DFT results

Compound, Space group, Case, Functional, Vacuum work function [eV]
BaCu2Zn3, Cmcm, (110) slab, r²SCAN+rVV10, 2.78